First-principles data

Calculations on BeHg2PbS4 [P-42m] with HSE06 (remark: doubtful: it includes the strain energy of another functional's geometry) yield a mixing energy relative to BeHg3S4 and BePb3S4 in the P-43m structure of 18.22 meV/atom.